Computed values

formula; symmetry; case; functional; remark; result
Mn-doped SiGe (F-43m, 7.3×10²⁰ cm⁻³, 3.12% of Si sites substituted); -; chemically ordered alloy, periodic neutral impurities, r2SCAN lattice of the undoped host, spin-orbit coupling neglected; DFT-r2SCAN; "not checked against measurements; its carriers are neither clearly free nor bound"; "total magnetization per dopant atom 3 μB; μ(Mn) 3.70 μB; mag. moment on the atoms bonded to Mn -0.42 μB"
CoCp(CO)2 adsorbed on bare monoclinic HfO2(001); -; intact molecule, surface coverage 0.95 nm^-2; r²SCAN+rVV10; "the surface is metastable, as it has a lower form; a bond of the surface opens"; "length of the shortest adsorbate-to-surface Co-Hf bond 2.91 Å; length of the shortest adsorbate-to-surface O-Hf bond 2.06 Å; length of the shortest adsorbate-to-surface C-O bond 1.34 Å; largest Δr(C–O) upon adsorption 0.164 Å; largest Δr(Co–C) upon adsorption 0.132 Å; largest adsorption-induced change in C-C bond length -0.023 Å"
amorphous In-Ga-Zn oxide (In:Ga:Zn = 1:2:1); -; "Zn atom (bonded to 4 O; 2.90 Å from the defect) at interstitial H (charge -1; as H on metal; nearest metals Ga at 1.6 Å, Zn at 2.6 Å, Ga at 2.8 Å, Zn at 2.9 Å and In at 3.0 Å)"; LAK on r²SCAN geometries; "such values missed their lab check; a learned potential made the glass; usually not the lowest form at this charge; includes a lasting rearrangement of the glass"; ⁶⁷Zn NQCC (C_Q) 12.4 MHz
HfO2/SiO2 on strained Si0.75Ge0.25(001) lattice-matched in plane to Si; -; "O atom (bonded to 2 Si at 1.58 to 1.74 Å with an angle of 141°; 2.7 Å from the defect's centre; 2.5 Å into the amorphous SiO2 from the Si0.75Ge0.25/SiO2 interface at the channel's upper face) at a Si dangling bond (backed by one Ge, one O and one Si) with added O (charge -1; 0.3 Å into the amorphous SiO2 from the Si0.75Ge0.25/SiO2 interface at the channel's upper face) in a stack"; HSE06 ΔSCF; "atoms' shifts narrowly missed their lab check; one small model of the interface; the alloy is an ordered stand-in"; O 1s binding energy shift with respect to the average peak position within the amorphous SiO2 on top of the channel without the defect -1.85 eV
the reaction (CH3)2NNH2* → N(CH3)2* + NH2* on Mo(110) precovered with 10.7 O per nm²; -; 1.12 nm² cell; r²SCAN+rVV10//rev-vdW-DF2; "the same calculation in rev-vdW-DF2 missed its lab check on clean surfaces' barriers; the layer has a lower arrangement that the search missed; any barrier to entering the layer is left out"; energy of the activated complex relative to the reactant in the gas phase -1.29 eV
hydroxylated α-cristobalite SiO2(101) (single silanols, 4.9 OH/nm²); -; band of the O-H stretch of hydrogen-bonded OH bonded to Hf and Si (one mode per cell) at the reacting site before the step O-HfCl3* + Me2NNH2 → O-HfCl2(NHNMe2)* + HCl (earlier: HfCl4 binds at O-H and loses Cl as HCl), slab model with a cell area of 1.6 nm²; rev-vdW-DF2; not checked against measurements; IR intensity per cell with the field normal to the surface 0.7 km/mol
bare Co(0001); -; "Cl atom (in Cl4Ta; bonded to Ta, and to Co of the surface; one of 2 alike) of the adsorbed product of the step TaCl5 → TaCl4* + Cl*, coverage 1.19 per nm²"; r²SCAN on r²SCAN+rVV10 geometries; the product may have lower forms; "ground-state QTAIM charge of Cl -0.58 e; Q_Bader of Cl (final state, incl. core-hole charge) -0.02 e; adsorbate's uptake of Bader electrons in response to core ionisation (overstates the charge transfer) 0.72"
Hf_B in free-standing monolayer h-BN; -; -; rev-vdW-DF2; "depends on the cell's size; the electrons may not be bound; such values missed their lab check"; "(0/-) level relative to the valence band maximum 4.72 eV; absolute (0/-1) transition level (vacuum level = 0) -1.26 eV"
amorphous indium-zinc oxide (1:3 In:Zn); -; "O atom (bonded to 2 In and 2 Zn; 3.33 Å from the defect) at interstitial H (charge +1; as a hydroxyl; nearest metals Zn at 2.3 Å, Zn at 2.5 Å, Zn at 2.5 Å, Zn at 2.5 Å and In at 2.6 Å)"; DFT-r2SCAN; "such values missed their lab check; a learned potential made the glass"; "NQCC C_Q for ¹⁷O 1.15 MHz; electric field gradient asymmetry parameter 0.70"
cubic gallium arsenide; -; diffusion of the Se_{As}-Va_{As} complex, path: the lowest for long-range travel, charge +2; DFT-r2SCAN; "the pair may not be bound; a rival form or path lies close; this method missed its lab check"; "ΔVm (> 0 if the migration barrier rises under compression) 9.5 Å³; strain derivative of the migration barrier for biaxial strain in the (001) plane (tensile positive), minimum over orientations -145 meV/%; maximum ∂Em/∂ε_biax over orientations, (001) plane, tensile strain positive 122 meV/%; min. dE_m/dε over orientations (uniaxial stress ∥ [110], tensile ε > 0) -111 meV/%; upper limit over orientations of the slope of hopping barrier versus tensile strain, uniaxial loading along [110] 66 meV/%"
bilayer of GaSe-type GaInTe2 (Te-In-Ga-Te from the bottom) on GaSe-type GaInTe2 (Te-Ga-In-Te from the bottom) in AbbA CbbC stacking; -; site order: bottom to top, uppercase = anion; rev-vdW-DF2 with spin-orbit coupling; not checked against measurements; "VBM with respect to the top-side vacuum level (at 0.18 of the way from Γ to M) -5.011 eV; layer 1 character of the valence-band maximum (bottom layer = 1) 50 %; layer 2 character of the valence-band maximum (bottom layer = 1) 50 %; energy of the conduction band bottom at the zone centre with the top-side vacuum level set to zero -4.319 eV; CBM weight on layer 1 from the bottom 50 %; CBM weight on layer 2 from the bottom 50 %"
layered hexagonal (held flat) Al0.75Sc0.25N with As on 8.33% of the anion sites; -; stress-free, one quasi-random Al36Sc12N44As4 cell; DFT-PBEsol; not checked against measurements; total energy difference with respect to the wurtzite phase 190.5 meV per formula unit
aqueous conversion of [Cd(C2H3O2)2(H2O)3] (distorted octahedral, singlet, ligand bound by 3 carboxyl O) to [Cd(C2H3O2)2(H2O)2] (octahedral, singlet, ligand bound by 4 carboxyl O); -; "balanced by liquid water; ligand, in any protonation state: acetate"; PBE0-D3(BJ)/SMD//B3LYP-D4 with no outer waters; not checked against measurements; standard Gibbs free energy change at 25 °C -3.6 kJ mol⁻¹
W (tungsten); Im-3m, no. 229; Sb on W's site at the ⟨100⟩ edge dislocation, b = ⟨100⟩, line direction ⟨011⟩, slip plane (011), defect spacing of 8.9 Å along the line; RPBE on PBEsol geometries; the same calculation in r2SCAN missed its lab check; Eb to the dislocation, positive if attractive 2.24 eV
O-doped AlP (F-43m, 7.6×10²⁰ cm⁻³, 3.12% of P sites substituted); -; regular array of uncharged dopant atoms, r2SCAN-optimized cell of the undoped host, site point group 3m, spin-orbit effects omitted; HSE06 on r²SCAN geometries; not checked against measurements; "theoretical majority-spin in-gap impurity band centroid above the valence band edge 1.48 eV; theoretical offset from the valence band maximum to the bottom of the majority-spin in-gap dopant band 1.26 eV; theoretical energy from the top of the valence band to the top of the majority-spin impurity band within the bandgap 1.52 eV; electron filling of the in-gap majority-spin dopant band 100 %; O-projected weight of the in-gap impurity band (majority spin) 12 %; total projected weight on O's neighbors of the in-gap impurity states in the majority spin channel 35 %"
diamond-cubic germanium; Fd-3m, no. 227; defect pair of arsenic at a substitutional site and sulfur at a substitutional site, lowest-energy configuration for each charge state; DD-r²SCAN; -; "relaxation volume in charge state +1 with the Fermi level at the valence band maximum 5.0 Å³; Ω_rel for q = +1 with EF at the conduction-band minimum 12.7 Å³; strain derivative of the defect formation energy, dE_f/dε, for biaxial tension in the (001) plane, q = +1, EF at the VBM -30 meV/%; minimum ∂E_form/∂ε over orientations, uniaxial tension along [110] with lateral relaxation, charge state +1, Fermi level at Ev -65 meV/%; max. dE_f/dε over orientations (uniaxial stress ∥ [110], tensile ε > 0, q = +1, EF = E_VBM) 36 meV/%"